Calculated properties

Compound	Case	Theory	Remark	Result
the aqueous cleavage of the Si-N bond of Si(NH2)2F-NHSiH3 (a cluster model of silicon nitride) by HF with H3O⁺	3 further explicit waters, etchant at 1 mol/L, its parts already together, associative path	r²SCAN-D4/SMD//B3LYP-D4	this method missed its lab check	Gibbs free energy of the fourth transition state (2 H transfers) relative to the separated reactants at 25 °C -100.9 kJ mol⁻¹; ΔG for forming the fourth intermediate, an adduct, from the isolated reactants at 25 °C -143.9 kJ mol⁻¹; relative free energy ΔG of the Si–N bond-breaking transition state TS5 at 25 °C (separated reactants taken as zero) -117.1 kJ mol⁻¹; product-complex free energy at 25 °C, referenced to the free reactants -162.3 kJ mol⁻¹
the reaction Ti(CH3CH(CH3)O)2(NH2)* + H* → Ti(CH3CH(CH3)O)(NH2)* + CH3CH(CH3)OH* on N/Ti-terminated TiN(100)	-	r²SCAN+rVV10//rev-vdW-DF2	the same calculation in rev-vdW-DF2 missed its lab check; the saddle is only one stage's, and another may be higher; DFT didn't follow the whole path	ETS − EIS, with the reactants adsorbed separately as the initial state 1.73 eV
wurtzite AlN with Be on 12.5% of the cation sites and Si on 12.5% of the cation sites	stress-free, one quasi-random Al36Be6Si6N48 cell, single domain	r²SCAN+rVV10	not checked against measurements	piezoelectric tensor element e33 1.26 C/m²; piezoelectric tensor element e31 -0.50 C/m²; piezoelectric tensor element e15 -0.25 C/m²; effective piezoelectric stress coefficient e31,f of a clamped film -0.85 C/m²
gas-phase ion-pair formation e⁻ + AlMe2(iPr) → AlMe2⁺ + iPr⁻ + e⁻	-	r²SCAN-D4//ωB97X-D3(BJ)	not checked against measurements	minimum energy thermochemically required for the reaction at 0 K 9.41 eV
clean InP(110) surface	neutral Zn atom on In's site, lateral cell area of 1.47 nm²	RPBE//r²SCAN+rVV10	r2SCAN+rVV10 missed its lab check; may include the trapping of the dopant's carrier	E_seg (layer 6 → top layer), negative if favorable -0.06 eV; E(layer 2) − E(layer 6) 0.18 eV; segregation energy from the 6th to the 3rd atomic layer, negative if favorable 0.01 eV; E_seg(6→4), negative = favourable 0.00 eV
amorphous SiO2 with 4.1 OH per nm²	reaction O-H* + O-TaCl4* → (O)2TaCl3* + HCl (later ligand exchange; following O-H* + TaCl5 → O-TaCl4* + HCl; the grafted Ta is bonded to one O and one OH of the surface), 1.45 nm² cell	HSE06-D3(BJ)//r²SCAN+rVV10	r2SCAN+rVV10 missed its lab check on barriers; a higher saddle may lie on the way; one patch of a glass that a learned potential made; the saddle may be that of another motion	forward reaction barrier, Ea,fwd 0.48 eV; reverse barrier from the adsorbed products 0.08 eV; overall activation energy, largest rise from any state to a later one, with desorption included 0.81 eV
Ta(HCl)(NH)(ads) → Ta(NH)(ads) + HCl(ads) on ε-TaN(10-11) (N termination)	-	harmonic transition-state theory on r²SCAN+rVV10//rev-vdW-DF2	the same calculation in rev-vdW-DF2 missed its lab check on barriers; a lower path, on which other bonds change too, may exist; a reactant or product has no intact minimum; further bonds break past the saddle	base-10 logarithm of the forward reaction rate constant in s⁻¹ at 200 °C 6.1; base-10 logarithm of the forward reaction rate constant in s⁻¹ at 300 °C 7.3; base-10 logarithm of the forward reaction rate constant in s⁻¹ at 400 °C 8.2
the gas-phase dissociative electron attachment e⁻ + GaH2I → GaHI⁻ + H	-	B2GP-PLYP-D3(BJ)//ωB97X-D3(BJ)	not checked against measurements	minimum energy thermochemically required for the reaction at 0 K 1.07 eV